Simulation summary

crystal, functional, remark, result
"a-Ti–Ta–O (22.6 at.% Ti, 9.2 at.% Ta and 68.2 at.% O)", r²SCAN+rVV10, a learned potential made the glass, density 5.250 g/cm³; Young's modulus 105 GPa; mean coordination of the cations 5.54; mean bond length 1.938 Å; formation energy -3.20 eV/atom
"a-In–Sn–Hf–O (21.8 at.% In, 13.3 at.% Sn, 1.8 at.% Hf and 63 at.% O)", r²SCAN+rVV10, a learned potential made the glass, density 6.972 g/cm³; Young's modulus 116 GPa; mean coordination of the cations 5.82; mean bond length 2.123 Å; formation energy -1.89 eV/atom
a-GeTeSe (atomic ratio Ge:Te:Se = 34:16:50), r²SCAN+rVV10, a learned potential made the glass, density 4.547 g/cm³; Young's modulus 18.7 GPa; mean coordination 2.67; mean bond length 2.451 Å; formation energy -0.132 eV/atom
"a-Si–Y–Ca–O–N (27 at.% Si, 7.5 at.% Y, 7.1 at.% Ca, 31 at.% O and 27.5 at.% N)", r²SCAN+rVV10, a learned potential made the glass, density 3.335 g/cm³; Young's modulus 121 GPa; mean coordination of the cations 4.86; mean bond length 2.028 Å; formation energy -2.29 eV/atom
amorphous Zr90Al10 oxide, r²SCAN+rVV10, a learned potential made the glass, density 5.270 g/cm³; Young's modulus 127 GPa; mean coordination of the cations 6.27; mean bond length 2.106 Å; formation energy -3.62 eV/atom
"a-Hf–Zr–Sr–O (17.5 at.% Hf, 13.7 at.% Zr, 3.1 at.% Sr and 65.6 at.% O)", r²SCAN+rVV10, a learned potential made the glass, density 7.300 g/cm³; Young's modulus 136 GPa; mean coordination of the cations 6.43; mean bond length 2.158 Å; formation energy -3.68 eV/atom
a-GeTeSeS (atomic ratio Ge:Te:Se:S = 33:37:20:10), r²SCAN+rVV10, a learned potential made the glass, density 4.731 g/cm³; Young's modulus 20.4 GPa; mean coordination 2.67; mean bond length 2.513 Å; formation energy -0.0709 eV/atom
"a-Bi–Ta–Ti–O (18.1 at.% Bi, 13 at.% Ta, 3.1 at.% Ti and 65.8 at.% O)", r²SCAN+rVV10, a learned potential made the glass, density 7.987 g/cm³; Young's modulus 69.4 GPa; mean coordination of the cations 5.66; mean bond length 2.159 Å; formation energy -2.31 eV/atom